DFT results

1. RhCo in P-6m2, -1% biaxial strain in the (0001) plane: LDA (remark: doubtful) V/N 12 A^3/atom